antiperovskite Ca3SnO, under biaxial strain of +2.25% in the (110) plane, other dimensions fixed by DFT (LDA) → E_strain 9.958 meV per atom, half-trace of the in-plane stress tensor (compression negative) 3.229 GPa
Nb1 W2 (space group No. 63), biaxial ε_∥ = +2.4%, (100) plane by PET-OMAD-S (machine-learned potential) → E_strain 21.59 meV per atom, half-trace of the in-plane stress tensor (compression negative) 8.884 GPa